Computed values

| compound | case | functional | remark | energy of the transition state relative to the gas-phase reactant [eV] |
|---|---|---|---|---|
| CH3CH2I* → C2H5* + I* on Ru(0001) with 1.3 2,3-dimethylbutadiene molecules per nm² preadsorbed | 1.59 nm² cell, dmbd: 2,3-dimethylbutadiene | r2SCAN+rVV10//rev-vdW-DF2 | the same calculation in rev-vdW-DF2 missed its lab check on clean surfaces' barriers; any barrier to entering the layer is left out; further bonds break past the saddle | -1.27 |
| H transfer from adsorbed N2H4 to the surface, leaving adsorbed NH2NH, on Ir(211) already bearing 1.6 MeCp ligands per square nanometer | lateral cell area: 1.82 nm² | optB88-vdW//rev-vdW-DF2 | the same calculation in rev-vdW-DF2 missed its lab check on clean surfaces' barriers; any barrier to entering the layer is left out | -0.99 |
| reaction Rh(C2H4)2(acac)* → Rh(C2H4)2* + acac* on Rh(111) precovered with 5.7 NH per nm² | 1.57 nm² cell, acac: acetylacetonate | optB88-vdW//rev-vdW-DF2 | the same calculation in rev-vdW-DF2 missed its lab check on clean surfaces' barriers; the barrier may be far too high, as the path may not begin at the reactant's lowest pose; any barrier to entering the layer is left out | -0.25 |
| reaction MoO2(acac)2* → MoO2(acac)* + acac* on Mo(110) precovered with 24.0 B per nm² | 1.75 nm² cell, acac: acetylacetonate | r2SCAN+rVV10//rev-vdW-DF2 | the same calculation in rev-vdW-DF2 missed its lab check on clean surfaces' barriers; the search may have missed a lower arrangement of the layer; the saddle is mainly another motion than the bond's breaking | -2.00 |